First-principles data

Crystal & System & Theory & Remark & Initial-state oxygen 1s core-electron binding energy minus its mean value in the film without defects [eV] & Initial-state ΔBE(O 1s) vs. the same atom without the defect [eV] \\
\hline
amorphous InGaZnO₄ quenched at 270 K/ps & O atom (bonded to 2 In, 1 Ga and 1 Zn; 3.57 Å from the defect) at an O vacancy (charge +2; the missing O was bonded to 2 In and 1 Zn; nearest metals Zn at 2.0 Å, In at 2.5 Å, In at 2.6 Å, Zn at 2.8 Å and Zn at 3.0 Å) & r²SCAN & not checked against measurements; a learned potential made the glass; includes a lasting rearrangement of the glass; without the cell's charged background, about 0.2 eV higher per unit of positive charge; with the core hole its sign may differ & 0.44 & 0.09 \\